Relaxed structures from a DFT study of the recoil ejection of AlH from the surface of initially bare Al(111), then modified (added H: 14.5 per nm²)

They can include metastable forms, forms that only their symmetry keeps from distorting, and reference structures, such as a clean host or a free molecule. Many lattices were held, and may come from another functional. Learned potentials proposed many of the starting structures, and made any amorphous part.

A slab (60 Al and 12 H atoms), relaxed in r2SCAN with the first 24 atoms held:
72
Lattice="9.7696 0 0 -4.8848 8.4608 0 0 0 27.4" pbc="T T F"
Al 3.256 0 2
Al 8.141 0 2
Al 0.814 1.41 2
Al 5.699 1.41 2
Al -1.628 2.82 2
Al 3.256 2.82 2
Al 0.814 4.23 2
Al 5.699 4.23 2
Al -1.628 5.641 2
Al 3.256 5.641 2
Al -4.071 7.051 2
Al 0.814 7.051 2
Al 1.628 0 4.303
Al 6.513 0 4.303
Al -0.814 1.41 4.303
Al 4.071 1.41 4.303
Al 1.628 2.82 4.303
Al 6.513 2.82 4.303
Al -0.814 4.23 4.303
Al 4.071 4.23 4.303
Al -3.256 5.641 4.303
Al 1.628 5.641 4.303
Al -0.814 7.051 4.303
Al 4.071 7.051 4.303
Al 2.414 1.41 6.635
Al 4.852 2.798 6.632
Al 2.428 4.23 6.634
Al 4.854 5.637 6.64
Al -2.472 7.046 6.623
Al 9.752 0.008 6.671
Al 7.31 1.407 6.656
Al -0.014 2.817 6.672
Al 7.307 4.211 6.657
Al -0.016 5.648 6.653
Al 2.433 7.057 6.689
Al -0.006 8.437 6.657
Al 3.25 0.008 8.966
Al 5.69 1.443 8.996
Al 3.227 2.84 9.016
Al 8.115 2.791 9.025
Al 0.8 4.221 8.987
Al 5.69 4.249 8.971
Al -1.644 5.625 8.953
Al 3.224 5.616 8.998
Al 0.809 7.02 9.012
Al -4.051 7.062 8.98
Al 3.229 8.458 9.046
Al 0.801 1.408 9.092
Al -0.822 4.255 11.219
Al -0.817 7.081 11.235
Al 4.072 1.457 11.304
Al 4.047 7.065 11.25
Al 1.59 8.425 11.31
Al 6.592 2.79 11.435
Al 1.584 2.965 11.411
Al 4.075 4.306 11.377
Al -3.216 5.664 11.397
Al -3.284 8.441 11.404
H 7.322 1.286 12.038
H 2.43 4.375 11.96
H 4.804 8.398 12.018
H 2.599 7.311 12.24
H 1.795 0.114 13.238
H 3.938 1.553 13.193
H 1.495 2.661 13.213
H 6.472 2.937 13.269
H 4.227 4.225 13.269
H 6.463 5.543 13.259
Al 2.436 1.479 13.9
Al 5.721 4.232 13.966
H 2.447 1.528 15.48
H 5.743 4.225 15.548
